DFT results

monoclinic HfO2, complex formed by carbon replacing oxygen and lanthanum replacing hafnium, charge +2, spin 1/2, on the O site with 3 Hf at a mean 2.08 Å, about C1 symmetry, nucleus: Hf with 7 O at 2.02 to 2.27 Å, 3.21 Å from the atom with the most spin
functional: HSE06
net spin on the atom (in its Voronoi cell): 0.014 electrons
net s spin on the atom (in its PAW sphere): 0.001 electrons
net p spin on the atom (in its PAW sphere): 0.001 electrons
net d spin on the atom (in its PAW sphere): 0.011 electrons

4H-SiC, complex formed by aluminum replacing silicon and chlorine replacing carbon, 4H polytype, charge +1, spin 1/2, on the hexagonal site of C and the hexagonal site of Si, about Cs symmetry, nucleus: Si with 4 C at 1.89 to 1.91 Å and 1 Si at 2.64 Å, 2.64 Å from the atom with the most spin
functional: PBEsol on HSE06 geometries
net spin on the atom (in its Voronoi cell): 0.045 electrons